We ran r2SCAN on r2SCAN+rVV10 geometries on a surface Si atom (bonded to 4 O, and to N of the adsorbate; 1.5 Å below the adsorbate-free surface's top heavy atom) beside intact adsorbed Al(NMe2)3 on amorphous SiO2 bearing 4.1 OH groups per square nanometer (surface concentration Γ = 0.69 nm⁻²) (remark: one small patch, and a learned potential made the glass; the surface is metastable, as it has a lower form; at best metastable, as a reacted form is lower) and found that its initial-state Bader charge of Si (no core hole) is 3.20 e and its q_Bader(Si) with the core hole (hole charge included) is 3.26 e.